{"formula": "triclinic Hg15Cd16OsO16Se16", "sg": "P1", "xc": "DFT-r2SCAN", "G [GPa]": 13, "modulus of elasticity [GPa]": 36}
{"formula": "triclinic Co13Ni2", "sg": "P-1", "xc": "DFT-r2SCAN", "G [GPa]": 87, "modulus of elasticity [GPa]": 228}
{"formula": "tetragonal Rb2CaF4", "sg": "I4/mmm", "xc": "r2SCAN+rVV10", "G [GPa]": 20, "modulus of elasticity [GPa]": 52}
{"formula": "rhombohedral Sm3TmO6", "sg": "R-3", "xc": "r2SCAN+rVV10", "G [GPa]": 59, "modulus of elasticity [GPa]": 156}
{"formula": "orthorhombic MgCd3Se4", "sg": "Pmn2_1", "xc": "r2SCAN+rVV10", "G [GPa]": 15, "modulus of elasticity [GPa]": 40}
{"formula": "monoclinic Cu2MnTe3", "sg": "P2_1/m", "xc": "DFT-r2SCAN", "G [GPa]": 11, "modulus of elasticity [GPa]": 28}
{"formula": "Hf3CdC2", "sg": "P63/mmc", "xc": "DFT-r2SCAN", "G [GPa]": 95, "modulus of elasticity [GPa]": 236}
{"formula": "Ga2AlAsTe3", "sg": "P2221", "xc": "DFT-r2SCAN", "G [GPa]": 26, "modulus of elasticity [GPa]": 64}